amorphous InGaZnO4 of low density (5.24 g/cm³), In atom (with a share of the trapped electrons; neighbours O at 2.06, 2.11 and 2.13 Å; nearest metal In at 2.86 Å; 5.0 Å from the defect) at interstitial H (charge -1; as a hydroxyl; nearest metals Zn at 2.4 Å, In at 2.6 Å, In at 3.0 Å, Ga at 3.2 Å and Ga at 3.2 Å) by r2SCAN (remark: not checked against measurements; a learned potential made the glass; metals trap two of the electrons, and in HSE06 such forms are almost never as stable as charge +1; includes a lasting rearrangement of the glass; without the cell's charged background, about 0.2 eV higher per unit of positive charge; with the core hole its sign may differ) => initial-state In 1s binding-energy shift (relative to its element's mean in the defect-free film) 0.43 eV, initial-state In 1s binding-energy shift (relative to the same atom without the defect) 0.47 eV